antiperovskite Sc3InB (space group Pm-3m) by r2SCAN meta-GGA → density 4.22 g/cm³, energy above competing phases 77 meV/atom, cohesive energy 4.62 eV/atom, states at Fermi level 0.83 per eV per atom
rock-salt CsH by DFT (PBE) → density 3.34 g/cm³, energy above competing phases -161 meV/atom, cohesive energy 1.65 eV/atom; vs measured: density 3410 kg/m³, or 3.41 g/cm³ (298 K), cohesive energy 82 kcal/mol (atomization energy per formula unit)
inverse spinel Co2SnO4 (space group Imma) by r2SCAN meta-GGA → density 6.19 g/cm³, energy above competing phases 61 meV/atom, cohesive energy 4.86 eV/atom; vs measured: Co2SnO4 (phase not stated): density 6.3 g/cm³ (cubic)
rutile RhO2 by r2SCAN meta-GGA → density 7.18 g/cm³, energy above competing phases -206 meV/atom, cohesive energy 4.66 eV/atom, states at Fermi level 0.44 per eV per atom; vs measured: density 7.2 g/cm³